TiTaC (space group I41md) was studied in SevenNet-l3i5 (machine-learned potential), where its C44 equals 73.24 GPa, its VRH Poisson's ratio equals 0.332, its polycrystalline longitudinal sound velocity equals 5.059 km/s, its polycrystalline transverse sound velocity equals 2.537 km/s and its ΘD (elastic) equals 354.2 K.

Within GGA-PBEsol, Mg2ZrRh4In (space group P4/mmm) is found to have a C44 of 85.79 GPa, a VRH Poisson's ratio of 0.296, a polycrystalline longitudinal sound velocity of 5.424 km/s, a polycrystalline transverse sound velocity of 2.917 km/s and a ΘD (elastic) of 388.2 K.

wurtzite InAs (space group P63mc) was studied in GGA-PBEsol, where its C44 equals 21.40 GPa, its VRH Poisson's ratio equals 0.298, its Vickers hardness HV from an empirical formula equals 3.903 GPa, its polycrystalline longitudinal sound velocity equals 4.013 km/s, its polycrystalline transverse sound velocity equals 2.153 km/s and its ΘD (elastic) equals 235.0 K. Experimentally, InAs (F-43m) has a Poisson's ratio of 0.3, a Knoop hardness of 381 kgf/mm² (300 K), a longitudinal speed of sound of 4.2 km/s, a transverse speed of sound of 2.35 km/s and a Debye temperature of 248 K.

Within PET-MAD-S 1.6 (machine-learned potential), KAg2AsCl6 (space group R-3) is found to have a C44 of 5.55 GPa, a VRH Poisson's ratio of 0.323, a polycrystalline longitudinal sound velocity of 2.850 km/s, a polycrystalline transverse sound velocity of 1.459 km/s and a ΘD (elastic) of 158.7 K.

AlB4N5 (space group R3m) was studied in PET-OMat-S+D3(BJ) (machine-learned potential), where its C44 equals 205.7 GPa, its VRH Poisson's ratio equals 0.180, its Vickers hardness HV from an empirical formula equals 39.09 GPa, its polycrystalline longitudinal sound velocity equals 13.84 km/s, its polycrystalline transverse sound velocity equals 8.651 km/s and its ΘD (elastic) equals 1503 K.

CdZn4O5 (space group R3m) was studied in GGA-PBEsol, where its C44 equals 23.75 GPa, its VRH Poisson's ratio equals 0.388, its polycrystalline longitudinal sound velocity equals 5.402 km/s, its polycrystalline transverse sound velocity equals 2.308 km/s and its ΘD (elastic) equals 334.4 K.

Within PET-MAD-S 1.6 (machine-learned potential), In4P3As (space group P3m1) is found to have a C44 of 23.89 GPa, a VRH Poisson's ratio of 0.301, a Vickers hardness HV from an empirical formula of 4.339 GPa, a polycrystalline longitudinal sound velocity of 4.524 km/s, a polycrystalline transverse sound velocity of 2.413 km/s and a ΘD (elastic) of 269.6 K.

Within PET-MAD-S 1.6 (machine-learned potential), LaMg6Al2 (space group P4/mmm) is found to have a C44 of 34.76 GPa, a VRH Poisson's ratio of 0.289, a polycrystalline longitudinal sound velocity of 5.494 km/s, a polycrystalline transverse sound velocity of 2.993 km/s and a ΘD (elastic) of 347.4 K.

BaCo2B2 (space group I4/mmm) was studied in MACE-MPA-0 (machine-learned potential), where its C44 equals 30.26 GPa, its VRH Poisson's ratio equals 0.243, its polycrystalline longitudinal sound velocity equals 4.878 km/s, its polycrystalline transverse sound velocity equals 2.841 km/s and its ΘD (elastic) equals 375.8 K.

Within MACE-MPA-0 (machine-learned potential), Zr2RuCo3 (space group R-3m) is found to have a C44 of 49.01 GPa, a VRH Poisson's ratio of 0.369, a polycrystalline longitudinal sound velocity of 5.219 km/s, a polycrystalline transverse sound velocity of 2.377 km/s and a ΘD (elastic) of 326.4 K.

SrAl2As2 (space group P63/mmc) was studied in GGA-PBEsol, where its C44 equals 36.71 GPa, its VRH Poisson's ratio equals 0.233, its polycrystalline longitudinal sound velocity equals 5.288 km/s, its polycrystalline transverse sound velocity equals 3.121 km/s and its ΘD (elastic) equals 354.8 K.

Within PET-OMAD-S (machine-learned potential), BaSrCd2Zn2 (space group P-3m1) is found to have a C44 of 12.01 GPa, a VRH Poisson's ratio of 0.323, a polycrystalline longitudinal sound velocity of 2.938 km/s, a polycrystalline transverse sound velocity of 1.504 km/s and a ΘD (elastic) of 166.2 K.

La2Ni3Ga (space group P-6m2) was studied in SevenNet-l3i5 (machine-learned potential), where its C44 equals 14.38 GPa, its VRH Poisson's ratio equals 0.449, its polycrystalline longitudinal sound velocity equals 3.651 km/s, its polycrystalline transverse sound velocity equals 1.116 km/s and its ΘD (elastic) equals 138.9 K.

Ga5As4Sb (space group R3m) was studied in SevenNet-0 (machine-learned potential), where its C44 equals 17.91 GPa, its VRH Poisson's ratio equals 0.317, its Vickers hardness HV from an empirical formula equals 3.241 GPa, its polycrystalline longitudinal sound velocity equals 3.952 km/s, its polycrystalline transverse sound velocity equals 2.045 km/s and its ΘD (elastic) equals 233.3 K.

SrCa2Ga3 (space group P4/mmm) was studied in PET-OMAD-S (machine-learned potential), where its C44 equals 35.16 GPa and its VRH Poisson's ratio equals 0.293.

MoPd4 (space group I4/m) was studied in SevenNet-l3i5 (machine-learned potential), where its C44 equals 73.02 GPa, its VRH Poisson's ratio equals 0.376, its polycrystalline longitudinal sound velocity equals 4.566 km/s, its polycrystalline transverse sound velocity equals 2.033 km/s and its ΘD (elastic) equals 275.9 K.